First-principles data

V substituting for Zn (site 2 of 4) in Cd3HgZn4Te8 (space group R3m) (1 in 12) was studied in SevenNet-0+D3(BJ) (machine-learned potential), where its substitution energy equals 0.99 eV.
Sulfur incorporated on the tellurium sublattice (next to 6 Sn) in SnPbSeTe (space group R-3m) (1 out of 8) was studied in HSE06 (remark: doubtful: it includes the strain energy of another functional's geometry), where its substitution energy equals 0.00 eV.
Chlorine incorporated on the selenium sublattice in a sheet of Pd2Te2SeS (1 out of 4) was studied in optPBE-vdW (remark: doubtful: it includes the strain energy of another functional's geometry), where its substitution energy equals -0.46 eV.
Selenium incorporated on the bromine sublattice in PdCs2I2Br4 (space group I4/mmm) (1 out of 16) was studied in HSE06 (remark: doubtful: it includes the strain energy of another functional's geometry), where its substitution energy equals 1.90 eV.
Iodine incorporated on the selenium sublattice (3-fold site) in Sr2GeSe4 (space group Ama2) (1 out of 16) was studied in GGA-PBEsol, where its substitution energy equals 0.53 eV.
Silicon incorporated on the germanium sublattice in alpha-germanium(II) selenide (space group Pnma) (1 out of 16) was studied in LDA (remark: doubtful: it includes the strain energy of another functional's geometry), where its substitution energy equals 0.39 eV.
Within r²SCAN, nitrogen incorporated on the carbon sublattice (next to 1 Si and 3 Ti) in Ti2SiMoC4 (space group P3m1) (1 out of 16) is found to have a substitution energy of -2.65 eV.
Se substituting for S (next to 3 Hg and 1 Zn) in HgZn3S3Te (space group P3m1) (1 in 12) was studied in PET-OMat-S (machine-learned potential), where its substitution energy equals 0.10 eV.